Q: What does r2SCAN+U give for Y2Cu2O5 in Pnma?
A: The ΔE = E(FM) − E(lowest order, noncollinear included) is 42 meV per magnetic atom.

Task: estimate the r2SCAN+U result for CaZn3Fe8O16 in C2.
Answer: ΔE = E(FM) − E(lowest order, noncollinear included) 79 meV per magnetic atom

Q: What does r2SCAN+U give for Cu3Be2O5 in P42/mmc?
A: The ΔE = E(FM) − E(lowest order, noncollinear included) is 16 meV per magnetic atom.